First-principles data

formula; case; method; remark; C_Q (e²qQ/h) of ⁷¹Ga [MHz]
amorphous Ga-Zn oxide (Ga:Zn = 2:1); "Ga atom (bonded to 4 O; 3.55 Å from the defect) at an O vacancy (charge +2; the missing O was bonded to 2 Ga and 1 Zn; nearest metals Ga at 1.9 Å, Ga at 2.2 Å, Zn at 2.5 Å, Ga at 3.4 Å and Ga at 3.5 Å)"; HSE06 on r2SCAN geometries; "such values missed their lab check; a learned potential made the glass"; -19.6
amorphous Ga-Zn-O with Ga:Zn = 5:1; Ga atom (bonded to 4 O at 1.78 to 1.87 Å), sample 5, generated by quenching, no defect introduced; HSE06 on r2SCAN geometries; "such values missed their lab check; a learned potential made the glass; the sign means little, as η is near 1"; -17.0